ZrTe2 (zirconium(IV) telluride) (space group R-3m) | r²SCAN+rVV10 | mean Bader charge (Zr) 1.77 e | mean Bader charge (Te) -0.89 e